When Gd₇LuO₁₂ [I2₁2₁2₁] is calculated with r²SCAN, the magnetic moment per atom is 0.35 μB/atom.